First-principles data

1. Cu(111) (clean surface), tricarbonyl(trimethylenemethane)ruthenium adsorbed on a full inhibitor layer of 1,2,4-triazole (bound by triazole → C2H2N3* + ½ H2; 5.4 per nm²), in-plane cell area 1.48 nm², pressure of the gas 10 Pa: transition-state theory on optB88-vdW//r2SCAN+rVV10 (remark: not checked against measurements; with estimated vibrations) log10 of the equilibrium fractional coverage by the intact molecule, ignoring reactions (250 °C) -8.9